Simulation summary

PBEsol on HSE06 geometries run on zinc-blende InP (space group F-43m), S on P's site next to a vacancy of P, charge +1, spin 1/2, about C1 symmetry, nucleus: P with 4 In at 2.54 to 2.58 Å, 6.43 Å from the atom with the most spin (remark: this charge is never the stable one; the isotropic part lacks core polarization; in a test radical the isotropic part was over 25% off the all-electron value) finished: ³¹P Fermi contact hyperfine constant = 130 MHz, ³¹P anisotropic hyperfine coupling constant b (A∥ = a + 2b) = 14.0 MHz
optB88-vdW on rev-vdW-DF2 geometries run on clean Ta(110) single-crystal surface, ordered monolayer of the thiol C7H8S (R-SH → RS* + ½ H2, R = benzyl), 5.21 molecules per nm², 2 per cell (remark: this kind of calculation missed its lab check; such changes were mostly too negative; noisy by about 0.05 eV) finished: work function shift relative to the uncoated surface = -2.09 eV
HSE06 run on MgO (space group Fm-3m), F on O's site next to Ti on Mg's site, in its lowest form at each charge (remark: the pair may not be bound; the supercell may bias an open shell's anisotropy; not checked against measurements) finished: change in defect formation energy at -1.5% volumetric strain under hydrostatic deformation, charge state +2, Fermi level at the VBM = 96 meV, change in defect formation energy at +1.5% volumetric strain under hydrostatic deformation, charge state +2, Fermi level at the VBM = -93 meV, E_f(ε) − E_f(0) for charge state q = +2 with EF at the VBM, biaxial strain ε = -2% in the (001) plane, most favorable orientation = 248 meV, E_f(ε) − E_f(0) for charge state q = +2 with EF at the VBM, biaxial strain ε = +2% in the (001) plane, most favorable orientation = -148 meV, change in defect formation energy at -1% strain under uniaxial stress along [110] for charge state +2, most favorable orientation, Fermi level at the VBM = 100 meV, change in defect formation energy at +1% strain under uniaxial stress along [110] for charge state +2, most favorable orientation, Fermi level at the VBM = 41 meV
HSE06 run on CaF2 (space group Fm-3m), Nb on Ca's site finished: luminescence band width at 300 K for capture of an electron by the defect with charge +2 = 0.93 eV
PW6B95-D3(BJ)//ωB97X-D3(BJ) run on product complex for the gas-phase ligand-exchange reaction RuCl2(CO)3 + Zn(C2H5)2 → Ru(C2H5)Cl(CO)3 + Zn(C2H5)Cl, singlet (remark: not checked against measurements) finished: ΔH(298 K) relative to separated reactants = -220.6 kJ/mol
rev-vdW-DF2 run on reaction Ni(CH3CH(CH3)NCHCHNC(CH3)CH3)(iPr-dad)* → Ni(iPr-dad)* + CH3CH(CH3)NCHCHNC(CH3)CH3* on Ni(111), iPr-dad: 1,4-diisopropyl-1,4-diazabutadiene (remark: the saddle has no imaginary mode on a rigid slab; close to its periodic image, so may depend on the cell's size) finished: dTS(Ni-N), breaking bond = 2.72 Å, net QTAIM charge on the adsorbate in the transition state = -0.86 e, zero-point vibrational energy correction to the forward reaction barrier = -0.01 eV
r2SCAN with half a core hole run on amorphous In-Zn oxide (In:Zn = 1:2), O atom (neighbours Zn at 1.93 Å (which has 4 O), Zn at 1.98 Å (4 O), In at 2.02 Å (5 O), Zn at 2.18 Å (5 O)), defect-free, quenched sample 5, 1 eV broadening, energy scale calibrated to ZnO's measured peak (remark: such values missed their lab check; a learned potential made the glass) finished: photon energy at which the O K-edge absorption cross section first reaches 0.25 Mb = 531.56 eV, intensity-weighted mean energy of the O K-edge absorption (528–548 eV) = 538.87 eV, O K-edge XANES peak energy (peak 1 of 4) = 534.3 eV, O K-edge photoabsorption peak location (no. 2 of 4) = 537.8 eV, photon energy at the 3rd of 4 O K-edge absorption maxima = 539.5 eV, O K-edge NEXAFS peak position (4th of 4) = 545.0 eV
r2SCAN+rVV10//rev-vdW-DF2 run on reaction Hf(N(CH3)2)3Cp(g) + SiH4(g) → HfSi(s) + 4 C2H4(g) + 3 HCN(g) + 4 H2(g) (remark: this method missed its lab check, putting depositions too far uphill) finished: reaction energy (electronic) = 8.90 eV, free energy change of the reaction at 200 °C, 1 bar of each gas = 1.74 eV, free energy change of the reaction at 300 °C, 1 bar of each gas = 0.44 eV, free energy change of the reaction at 400 °C, 1 bar of each gas = -0.85 eV
LAK on r2SCAN geometries run on amorphous phase of In-Ga-Zn-O with 1:4:1 cation stoichiometry, Zn atom (bonded to 5 O; 3.97 Å from the defect) at an O vacancy holding one H (charge +1; as H on metal; the missing O was bonded to 3 Ga and 1 Zn; nearest metals Ga at 1.8 Å, Ga at 2.0 Å, Ga at 2.4 Å, Zn at 2.6 Å and Ga at 3.6 Å) (remark: such values missed their lab check; a learned potential made the glass) finished: ⁶⁷Zn NMR quadrupolar coupling parameter C_Q = 17.5 MHz
LAK with a full core hole on r2SCAN geometries run on amorphous phase of In-Ga-Zn-O with 2:3:1 cation stoichiometry, O atom (neighbours Ga at 1.91 Å (which has 5 O), In at 2.05 Å (5 O), In at 2.05 Å (5 O)), defect-free, quenched sample 4, 1 eV broadening, energy scale calibrated to ZnO's measured peak (remark: such values missed their lab check; a learned potential made the glass) finished: photon energy at which the O K-edge absorption cross section first reaches 0.25 Mb = 531.64 eV, intensity-weighted mean energy of the O K-edge absorption (528–548 eV) = 538.55 eV, O K-edge XANES peak energy (peak 1 of 3) = 533.4 eV, O K-edge photoabsorption peak location (no. 2 of 3) = 538.9 eV, photon energy at the 3rd of 3 O K-edge absorption maxima = 546.5 eV
r2SCAN with semicore states run on amorphous Ga-Zn-O with Ga:Zn = 2:1, O atom (bonded to 2 Ga and 1 Zn at 1.84 to 1.94 Å) (the highest in coupling of 3 such), defect-free, quenched sample 5 (remark: such values missed their lab check; a learned potential made the glass) finished: ¹⁷O quadrupolar coupling constant C_Q = 5.78 MHz
optB88-vdW//rev-vdW-DF2 run on CH3CH2OH adsorbed on Ru(0001) precovered with 2,3-dimethylbutadiene at 1.3 molecules per nm², 1.59 nm² cell, dmbd: 2,3-dimethylbutadiene (remark: the same calculation in rev-vdW-DF2 missed its lab check on clean surfaces; the clean surface's cell may differ in width) finished: coverage-induced change in adsorption energy from the clean surface (positive if weaker) = 0.07 eV
r2SCAN run on monoclinic ZrO2 (space group P21/c), Nb on Zr's site next to a vacancy of O, in its lowest form at each charge (remark: its two charges lie on unlike sites or axes; not checked against measurements) finished: (+/0) thermodynamic transition level above the valence band edge = 3.25 eV, shift per unit pressure of the (+1/0) defect level measured from the valence band edge, ET − EV = 15 meV/GPa, pressure coefficient of EC − ε(+1/0) = -14 meV/GPa
PBEsol on HSE06 geometries run on α-Al2O3, C incorporated on the O sublattice neighboring Y incorporated on the Al sublattice (C_O–Y_Al), charge +3, spin 1/2, about C1 symmetry, nucleus: Al with 5 O at 1.83 to 1.99 Å and 1 C at 2.19 Å, 2.19 Å from the atom with the most spin finished: ²⁷Al quadrupolar coupling constant = 5.39 MHz, local spin population from Voronoi analysis = 0.025 electrons
ωB97M-V//r2SCAN+rVV10 run on amorphous HfO2 with 6.7 OH per nm², reaction O-H* + O-HfCl3* → (O)2HfCl2* + HCl (later ligand exchange; following O-H* + HfCl4 → O-HfCl3* + HCl; the grafted Hf is bonded to one O and one OH of the surface), 1.19 nm² cell (remark: r2SCAN+rVV10 missed its lab check on barriers; a higher saddle may lie on the way; may be largely strain; one patch of a glass that a learned potential made) finished: forward activation energy = 1.09 eV, energy barrier of the reverse surface reaction, from adsorbed products = 0.29 eV, max(Ej − Ei) over all states i and later states j of the reaction path, including the desorbed state = 1.19 eV
r2SCAN+rVV10 run on single Mo adatom on a free-standing pristine 1T-SnS2 monolayer (remark: this method missed its lab check; a lower state that displaces an atom of the sheet isn't counted) finished: E_ads at the most favorable site, referenced to the isolated atom, positive for binding = 4.35 eV, E_f at the lowest-energy site (μ_Mo = bulk Mo) = 1.64 eV
r2SCAN+rVV10 run on ZrO2 (polar orthorhombic Pca2₁) doped with Ga on 6.25% of the cation sublattice and charge-balanced by vacancies on 1.56% of O sites, (111) film at -1% biaxial strain, one quasi-random Zr30Ga2O63 cell, uniform polarization reversal with oxygen crossing the cation planes, through Pbcm (remark: this method missed its lab check; the polar phase is strongly distorted; real films switch at far lower fields) finished: theoretical intrinsic coercivity from the steepest slope of the polarization-reversal path, forward = 14.2 MV/cm, ideal coercive field from the steepest point of the switching energy profile, backward = 12.5 MV/cm
rev-vdW-DF2 run on Si3H8 adsorbed on Si-terminated PtSi(011) (axes b < a < c) precovered with 3.8 CH2CHCH2 per nm², 1.58 nm² cell (remark: this method missed its lab check on clean surfaces) finished: adsorption energy, with more negative values meaning stronger binding = -0.48 eV, coverage-induced change in adsorption energy from the clean surface (positive if weaker) = 0.00 eV
RPBE ΔSCF on r2SCAN+rVV10 geometries run on uncovered (111) face of copper, C atom (in C6H14N; bonded to H, N and 2 C; one of 2 alike) of the adsorbed product of the step SiH3(NiPr2) → SiH3* + NiPr2*, coverage 1.14 per nm² (remark: its lab check passed, but had no case like this; the product may have lower forms) finished: C 1s binding energy (referenced to the Fermi level, calibrated to one measured line) = 285.08 eV
harmonic transition-state theory on RPBE//rev-vdW-DF2 run on Co(CH2CHCH2)(CO)3* + H* → Co(CO)3* + CH3CHCH2* on Co/Si-terminated CoSi(100) with 15.4 H/nm² precoverage, 1.56 nm² cell (remark: an adsorbed state may be short-lived; the barrier may be too low, as DFT didn't follow the whole path; only an estimate, as no saddle converged; may be too fast, as any rise to the separated fragments isn't counted; further bonds break past the saddle) finished: log₁₀(k1/s⁻¹), forward step, per site with θ = 1 for each adsorbed reactant, T = 200 °C = 8.3, log₁₀(k1/s⁻¹), forward step, per site with θ = 1 for each adsorbed reactant, T = 300 °C = 9.5, log₁₀(k1/s⁻¹), forward step, per site with θ = 1 for each adsorbed reactant, T = 400 °C = 10.4
a mean-field microkinetic model on RPBE//rev-vdW-DF2 (worse than guessing on published processes) run on thermal ALD of Ir on Ir(100) from IrF6, then SiH4, doses: 10 Pa for 2 s then 100 Pa for 10 s, with 5 s purges (remark: this model missed its lab check; some by-products' volatility is assumed; no growth of Ir, with solid Si favoured; that may be false, as this functional puts deposition too far uphill) finished: net per-cycle Ir growth at 100 °C = 0.00 atoms/nm²
r2SCAN+rVV10//rev-vdW-DF2 run on decomposition of SiH3Cl* to SiH3* + Cl* over silicon-terminated tetragonal WSi2(112) with preadsorbed bromine (6.4 atoms/nm²), 1.24 nm² cell (remark: the same calculation in rev-vdW-DF2 missed its lab check on clean surfaces' barriers; the surface itself rearranges; the layer has a lower arrangement that the search missed; the layer rearranges into a higher form than its reference, and a lower one may exist) finished: barrier height from the adsorbed reactant to the transition state = 1.82 eV
r2SCAN+rVV10 run on individual N atom on the (111) surface of Au finished: adatom–Au bond length (shortest) at the most stable site = 2.04 Å, height h at the preferred adsorption site, above the top atom of the clean surface = 1.03 Å, Bader charge at the most stable site = -0.69 e, unsigned Hirshfeld spin moment of the adatom in its ground-state adsorption site = 0.00 Bohr magnetons, relative energy of the hcp site with respect to the fcc site = 0.241 eV
HSE06-D3(BJ)//r2SCAN+rVV10 with a ωB97M-V cluster correction run on α-quartz SiO2(10-10) at 7.6 vicinal silanol groups/nm², etch step (*O)Si(OH)3 + H2O(g) + H2O(g) → *OH + H2O(g) + Si(OH)4(g) (H2O breaking the last Si-O back bond, with a second H2O as the proton's relay; once the site has reacted with 2 H2O), 1.31 nm² cell (remark: r2SCAN+rVV10 missed its lab check on barriers; a better way to the gas may need less; a higher saddle may lie on the way; other bonds change too) finished: max(E_later − E_earlier) over all pairs of states on the reaction pathway, desorption included = 2.27 eV